| Compound | Space group | System | Method | Final number of carbon vacancies (V_C) | Total number of atoms left in interstitial, off-lattice or antisite positions | Number of same-species replacements | Final PKA displacement [Å] |
|---|---|---|---|---|---|---|---|
| cubic C | Fd3̄m | recoiling C atom, individual trajectory, 184-atom cell, T = 0 K, struck atom bound to 4 C atoms and given 32.6 eV of kinetic energy, directed about 3° from [1̄1̄1̄] and 69° from the direction of a bonding partner, C atom 4.6 Å forward along the recoil axis at a lateral offset of 0.2 Å | r2SCAN molecular dynamics | 1 | 2 | 0.00 | 2.3 |